Calculated properties

KZr3AsS4 in P2/m by r2SCAN+rVV10 → enthalpy of formation -1.71 eV/atom